Simulation summary

r2SCAN with spin–orbit coupling run on LuAuSi in P-6m2 (remark: The undoped crystal's own electrons and holes change the coefficient by 10 μV/K or more up to 10²⁰ per cm³ at 300 K, up to 10²⁰ at 600 K and up to 10²¹ at 900 K, and the second set's often at heavier doping and lower temperature too. Those values, of which some even have their sign reversed, hang on the overlap, and on giving electrons and holes the same relaxation time. r2SCAN can close a real gap. HSE06 gives these bands no gap) finished: intrinsic carrier concentration at 300 K = 5e+20 cm⁻³, intrinsic carrier concentration at 600 K = 5.4e+20 cm⁻³, intrinsic carrier concentration at 900 K = 6.1e+20 cm⁻³
r2SCAN and HSE06 run on monoclinic MnAl₂Se₂S₂ in C2 (remark: signs depend on the cell's orientation) finished: d34 = 3.1 pC/N, d36 = -0.4 pC/N